## ordered In$_{0.5}$Al$_{0.5}$As$_{0.5}$Sb$_{0.5}$ (space group R3m, rhombohedral), (11$\bar{2}$0) slab, t$_{film}$ = 10.8 Å
HSE06 results
theoretical bandgap: 1.2 eV

## Pt$_{3}$TeS$_{2}$Se$_{3}$ (space group Cm, monoclinic), 2D form, 2L
HSE12 results
theoretical bandgap: 1.3 eV

## Ta2W (space group Cmcm)
r2SCAN+SOC results
theoretical bandgap: 0.0 eV

## HfNb5B4 (space group P4/m)
SCAN results
theoretical bandgap: 0.0 eV

## YAu6Al (space group C2/m), (010) surface, 10.8 Å film
HSE06 results
theoretical bandgap: 0.0 eV

## YAu$_{2}$In, (11$\bar{2}$0)-cut slab, about 9 Å thick, orientation given in the ordered crystal's axes, with platinum in place of the outermost gold
HSE06 results
theoretical bandgap: 0.0 eV

## CsCl$_{2}$ (space group C2/m, monoclinic), (0 1 0) slab, t$_{film}$ = 7.1 Å
HSE06 results
theoretical bandgap: 2.2 eV

## KCN (space group Cc, monoclinic), (0 1 0) slab, t$_{film}$ = 6.5 Å
HSE06 results
theoretical bandgap: 6.4 eV

## MgZnSe2 (space group Pna21), (100) surface, 10.6 Å film
HSE06 results
theoretical bandgap: 3.2 eV

## CoNi$_{2}$Al$_{2}$ (space group R$\bar{3}$m, rhombohedral), (10$\bar{1}$1) slab, t$_{film}$ = 9.1 Å
r2SCAN+rVV10 results
theoretical bandgap: 0.0 eV

## BaMg$_{2}$Ga$_{6}$ (space group Immm, orthorhombic), (1 0 0) slab, t$_{film}$ = 8.6 Å
AM05 results
theoretical bandgap: 0.0 eV

## Pt$_{3}$Au$_{2}$, (0001)-cut slab, slab thickness ca. 12 Å, Miller indices {111} in the underlying cubic lattice, Ni substitution at the outermost Pt positions
r2SCAN results
theoretical bandgap: 0.0 eV

## Hg2ZnTe3 (space group I-4m2)
PBEsol+D3 results
theoretical bandgap: 0.0 eV

## BaCu$_{2}$P$_{2}$ (space group I4/mmm, tetragonal), (1 0 0) slab, t$_{film}$ = 7.9 Å
PBEsol results
theoretical bandgap: 0.0 eV

## SrCuAs, (11$\bar{2}$0)-cut slab, about 8 Å thick, orientation given in the ordered crystal's axes, with antimony in place of the outermost arsenic
HISS results
theoretical bandgap: 0.3 eV

## WTiO$_{4}$ (space group P2$_{1}$2$_{1}$2, orthorhombic), (1 0 0) slab, t$_{film}$ = 4.6 Å
LDA results
theoretical bandgap: 0.2 eV

## MgLa$_{2}$Al (space group Fm$\bar{3}$m, cubic), (1 1 0) slab, t$_{film}$ = 13.5 Å
HSE12s results
theoretical bandgap: 0.0 eV

## Pd$_{5}$Sn (space group C2/m, monoclinic)
r2SCAN+SOC results
theoretical bandgap: 0.0 eV

## Mg$_{6}$In$_{2}$Ga (space group P$\bar{6}$2m, hexagonal), (10$\bar{1}$0) slab, t$_{film}$ = 6.9 Å
HSEsol+SOC results
theoretical bandgap: 0.0 eV

## TaAlN2 (space group P3m1), (11-20) surface, 6.2 Å film
HSE06 results
theoretical bandgap: 1.1 eV

## NbIr (space group Pnma)
PBEsol+DMFT results
theoretical bandgap: 0.0 eV
measured: NbIr (phase not stated): band gap = 0 eV (a metal, no gap)

## BeAg2SiTe2Se2 (space group C2)
HSE06 results
theoretical bandgap: 2.1 eV

## BaAlSnH, (11$\bar{2}$0)-cut slab, about 11 Å thick, orientation given in the ordered crystal's axes, with chlorine in place of the outermost hydrogen
HISS results
theoretical bandgap: 0.9 eV

## KYO$_{2}$ (space group P6$_{3}$/mmc, hexagonal)
HSE06 results
theoretical bandgap: 5.7 eV